LAK on r2SCAN geometries run on a-InGaZnO₄ obtained at a quenching rate of 3 K ps⁻¹, Ga atom (bonded to 5 O; 3.88 Å from the defect) at an O vacancy (charge +2; the missing O was bonded to 1 In, 1 Ga and 2 Zn; nearest metals Zn at 2.2 Å, In at 2.5 Å, Ga at 2.7 Å, Zn at 3.0 Å and In at 3.5 Å) (remark: such values missed their lab check; a learned potential made the glass; includes a lasting rearrangement of the glass) finished: nuclear quadrupole coupling constant C_Q of ⁷¹Ga = 17.3 MHz